DFT results

When free holes in 2H-MoSe<sub>2</sub> is calculated with HSE06+SOC, the highest power factor normalised by the relaxation time at 300 K is 7.4 ×10¹⁰ W/(m K² s).
We ran HSE06+SOC on free holes in PtSi<sub>3</sub>P<sub>2</sub> [P1, No. 1] and found that its highest power factor normalised by the relaxation time at 900 K is 53 ×10¹⁰ W/(m K² s).
We ran r²SCAN+SOC on free holes in pseudowollastonite-type SrSiO<sub>3</sub> (remark: The holes are so heavy that they may hop rather than move in bands, which the calculation assumes) and found that its highest power factor normalised by the relaxation time at 300 K is 8.6 ×10¹⁰ W/(m K² s).
We ran HSE06+SOC on free holes in LiH<sub>2</sub>AsO<sub>4</sub> [Pna2<sub>1</sub>, No. 33] (remark: The holes are so heavy that they may hop rather than move in bands, which the calculation assumes) and found that its highest power factor normalised by the relaxation time at 300 K is 6.8 ×10¹⁰ W/(m K² s), its highest power factor normalised by the relaxation time at 600 K is 6.0 ×10¹⁰ W/(m K² s) and its highest power factor normalised by the relaxation time at 900 K is 5.2 ×10¹⁰ W/(m K² s).
We ran HSE06+SOC on conduction-band electrons in Al<sub>4</sub>Zr<sub>3</sub>C<sub>6</sub> [R-3m, No. 166] and found that its highest power factor normalised by the relaxation time at 600 K is 0.092 ×10¹⁰ W/(m K² s) and its highest power factor normalised by the relaxation time at 900 K is 0.18 ×10¹⁰ W/(m K² s).
When conduction-band electrons in Sn<sub>2</sub>Ba<sub>3</sub> [P4<sub>3</sub>2<sub>1</sub>2, No. 96] is calculated with HSE06+SOC, the highest power factor normalised by the relaxation time at 300 K is 9.0 ×10¹⁰ W/(m K² s), the highest power factor normalised by the relaxation time at 600 K is 14 ×10¹⁰ W/(m K² s) and the highest power factor normalised by the relaxation time at 900 K is 16 ×10¹⁰ W/(m K² s).
We ran HSE06+SOC on free holes in GaRhRuTi [F-43m, No. 216] and found that its highest power factor normalised by the relaxation time at 300 K is 6.9 ×10¹⁰ W/(m K² s), its highest power factor normalised by the relaxation time at 600 K is 17 ×10¹⁰ W/(m K² s) and its highest power factor normalised by the relaxation time at 900 K is 32 ×10¹⁰ W/(m K² s).
When free holes in orthorhombic W<sub>3</sub>Sc<sub>2</sub>O<sub>12</sub> is calculated with r²SCAN+SOC (remark: The holes are so heavy that they may hop rather than move in bands, which the calculation assumes), the highest power factor normalised by the relaxation time at 900 K is 7.5 ×10¹⁰ W/(m K² s).
When conduction-band electrons in Sb<sub>2</sub>S<sub>3</sub> [C2/m, No. 12] is calculated with r²SCAN+SOC, the peak thermoelectric power factor per relaxation time at 300 K for a thermopower magnitude of 100 μV/K or more is 7.1 ×10¹⁰ W/(m K² s).
When electrons in K2TiHF7 [P21/m] is calculated with r²SCAN+SOC (remark: The electrons are so heavy that they may hop rather than move in bands, which the calculation assumes), the highest power factor normalised by the relaxation time at 300 K is 1.6 ×10¹⁰ W/(m K² s).
We ran HSE06+SOC on conduction-band electrons in LaY<sub>3</sub>B<sub>4</sub>O<sub>12</sub> [R32, No. 155] and found that its peak thermoelectric power factor per relaxation time at 300 K for a thermopower magnitude of 100 μV/K or more is 3.0 ×10¹⁰ W/(m K² s) and its peak thermoelectric power factor per relaxation time at 600 K for a thermopower magnitude of 100 μV/K or more is 7.4 ×10¹⁰ W/(m K² s).
When free holes in InYLa<sub>2</sub>O<sub>6</sub> [P2<sub>1</sub>/c, No. 14] is calculated with HSE06+SOC, the highest power factor normalised by the relaxation time at 600 K is 33 ×10¹⁰ W/(m K² s) and the highest power factor normalised by the relaxation time at 900 K is 36 ×10¹⁰ W/(m K² s).
When conduction-band electrons in ZnS [P3m1, No. 156] is calculated with HSE06+SOC, the highest power factor normalised by the relaxation time at 300 K is 1.6 ×10¹⁰ W/(m K² s), the highest power factor normalised by the relaxation time at 600 K is 4.8 ×10¹⁰ W/(m K² s) and the highest power factor normalised by the relaxation time at 900 K is 8.4 ×10¹⁰ W/(m K² s).
We ran HSE06+SOC on free holes in SnCdAg<sub>2</sub>S<sub>4</sub> [Pm, No. 6] and found that its highest power factor normalised by the relaxation time at 300 K is 5.5 ×10¹⁰ W/(m K² s), its highest power factor normalised by the relaxation time at 600 K is 16 ×10¹⁰ W/(m K² s) and its highest power factor normalised by the relaxation time at 900 K is 30 ×10¹⁰ W/(m K² s).
We ran HSE06+SOC on free holes in PdS<sub>2</sub>O<sub>8</sub> [C2/m, No. 12] (remark: The holes are so heavy that they may hop rather than move in bands, which the calculation assumes) and found that its highest power factor normalised by the relaxation time at 300 K is 12 ×10¹⁰ W/(m K² s), its highest power factor normalised by the relaxation time at 600 K is 20 ×10¹⁰ W/(m K² s) and its highest power factor normalised by the relaxation time at 900 K is 24 ×10¹⁰ W/(m K² s).
We ran r²SCAN+SOC on free holes in InHf<sub>2</sub>C MAX phase (remark: The undoped crystal's own electrons and holes change the coefficient by 10 μV/K or more up to 10²¹ per cm³ at 300 K, up to 10²¹ at 600 K and up to 10²¹ at 900 K, and the second set's often at heavier doping and lower temperature too. Those values hang on the overlap, and on giving electrons and holes the same relaxation time. r2SCAN can close a real gap) and found that its highest power factor normalised by the relaxation time at 300 K is 0.081 ×10¹⁰ W/(m K² s).